DFT results

* Zn2BeSTe2 [P63mc]: r2SCAN E_f -0.6 eV/atom
* PtSSe [C2/m]: r2SCAN+D3(BJ) E_f -0.5 eV/atom
* MgPbBaF6 [Cmcm]: GAM (remark: doubtful: it includes the strain energy of another functional's geometry) E_f -3.3 eV/atom
* Os2GdSi2 [I4/mmm]: r2SCAN (remark: doubtful: it includes the strain energy of another functional's geometry) E_f -0.8 eV/atom
* AlFeMnMo [F-43m]: HSE06 (remark: doubtful: it includes the strain energy of another functional's geometry) E_f 0.4 eV/atom
* Hg9Be2MgS6Te6 [Cm]: r2SCAN E_f -0.3 eV/atom
* ZrHf2Se4Te2 [Cm], nanosheet, 1-layer slab: PET-OMAD-S (machine-learned potential) (remark: doubtful: it includes the strain energy of another functional's geometry) E_f -1.1 eV/atom
* Ga2Cu2LaMg [P-3m1]: r2SCAN+SOC (remark: doubtful: it includes the strain energy of another functional's geometry) E_f -0.4 eV/atom